{"formula": "HCO adsorbed on Ru(0001) precovered with 1.3 (EtCp) per nm²", "case": "1.59 nm² cell", "xc": "RPBE//rev-vdW-DF2", "remark": "the same calculation in rev-vdW-DF2 missed its lab check on clean surfaces; an adsorbed state may be short-lived", "formation energy (against CH4(g), H2O(g) and H2(g)) [eV]": 1.85}